hexagonal Ca5As3H [P6_3/mcm], +2% biaxial strain in the (0001) plane, other dimensions held | DFT (PBE) (remark: doubtful) | effective mass of electrons 0.41 m_0
In4Se3S [P3m1], P3m1 order with 0% unlike pairs | PBE+D3(BJ) | effective mass of electrons 0.08 m_0
tetragonal WHfO5 [I4mm] | DFT (r2SCAN) | effective mass of electrons 0.48 m_0
tetragonal ordered Cd0.2Mg0.8O [I-4m2], -0.8% biaxial strain in the (001) plane | SCAN | effective mass of electrons 0.41 m_0
rhombohedral ordered CsCl0.5I0.5 [R-3m] | DFT (LDA) | effective mass of electrons 0.34 m_0
cubic CsGeI3 [Pm-3m] | DFT (r2SCAN) | effective mass of electrons 0.10 m_0
monoclinic GeSi2O6 [C2], +1.6% uniaxial strain along [001] | DFT (LDA) | effective mass of electrons 0.59 m_0
monoclinic In2ScYN4 [Cm] | LAK | effective mass of electrons 0.19 m_0